First-principles data

Calculations on a gallium-for-cadmium substitution in CdCuAgSiSe$_4$ (I-4) (site fraction 1/4) with hybrid DFT (HSE06) yield a theoretical width of the largest electronic gap close to E$_F$ of 0.419 eV and a theoretical HOMO-LUMO energy gap ΔE$_{HL}$ of 0.000 eV. Calculations on a calcium-for-strontium substitution in Sn$_2$Cu$_4$Sr (I4/mcm) (site fraction 1/4) with DFT (r2SCAN) yield a DOS within ~0.4 eV of E$_F$ of 0.265 states/eV per atom. Calculations on a zinc-for-tin substitution in Sn$_6$SiO$_8$ (I-4m2) (site fraction 1/12) with DFT-PBEsol yield a substitution energy E$_{sub}$ of 0.72 eV. With hybrid DFT (HSE06), we obtain for a phosphorus-for-germanium substitution in SnGeSi$_6$ (Pmm2) (site fraction 1/4) a theoretical width of the largest electronic gap close to E$_F$ of 0.548 eV and a theoretical HOMO-LUMO energy gap ΔE$_{HL}$ of 0.000 eV. Calculations on a phosphorus-for-carbon substitution (site 5 of 8) in TaSiC$_2$ (Cm) (site fraction 1/24) with DFT-PBEsol (remark: doubtful: it relaxed to a cell whose proportions differ from the given one's by over 8%) yield a DOS within ~0.4 eV of E$_F$ of 0.368 states/eV per atom. Calculations on Nd$_2$O$_2$S (P-3m1) with DFT (r2SCAN) (remark: doubtful: the cell isn't fully relaxed) yield a maximum local spin moment of 2.674 μB. Calculations on the (100) surface of SrZnBiSb (I4/mmm) (11.2 Å film) with PET-OMat-S (machine-learned potential) (remark: doubtful: the cell's symmetry or starting geometry may have kept it from a lower structure) yield a γ$_{surf}$ of 0.47 J m-2. Calculations on Al substituting for Sn (site 1 of 2) in Ba2AuSn3 (Fmmm) (1 in 12) with DFT (r2SCAN) yield a lattice constant a of 9.551 Å, a b lattice parameter of 10.14 Å, a unit-cell parameter c of 16.57 Å, a mean dopant-site bond length (CN = 3) of 2.619 Å and a relative change in volume per atom of -1.170 %. With DFT-PBEsol, we obtain for AgScCaSrTe$_4$ (P2/m) an E$_{form}$ of -1.15 eV/atom. With vdW-DF-cx, we obtain for a barium-for-yttrium substitution in YLaP$_2$ (P4/mmm) (site fraction 1/8) (remark: doubtful: it includes the strain energy of another functional's geometry) a substitution energy E$_{sub}$ of 1.78 eV. With hybrid DFT (HSE06), we obtain for Sn4Ge3Si5 (Pm) a theoretical HOMO-LUMO energy gap ΔE$_{HL}$ of 0.081 eV. Calculations on the (10-10) surface of MgAgCl3 (P-31m) (17.0 Å film) with N12 yield a theoretical electronic band gap of 3.34 eV. Calculations on the (100) surface of PtPb2 (I4/mcm) (13.9 Å film) with rev-vdW-DF2 yield an E$_{vac}$ − E$_F$ of 3.84 eV. Calculations on Pd$_5$PtGeSi$_2$ (Amm2) with vdW-DF-cx (remark: doubtful: it includes the strain energy of another functional's geometry) yield an E$_{form}$ of -0.63 eV/atom. Calculations on the (101) surface of Al$_3$Rh$_2$Ir (P4/mmm) (11.3 Å thick film) with DFT (r2SCAN) yield a γ$_{surf}$ of 2.56 J m-2. With r²SCAN+rVV10, we obtain for a sheet of Mo2Se3Te (Pm) (3 layers) a cleavage energy of 0.35 J m-2.